Calculated properties

Co4Hf3V [Im-3m] was studied in PBEsol+SOC (remark: doubtful: it includes the strain energy of another functional's geometry), where its mixing enthalpy with respect to Pm-3m CoV and Pm-3m CoHf equals 38.79 meV per atom.